Simulation summary

Crystal; Space group; Case; Functional; Zr off-centering distance d_off [Å]
wurtzite AlN; P63mc, No. 186; point defect Zr_Al, charge -1, 2 unpaired electrons; r2SCAN; 0.36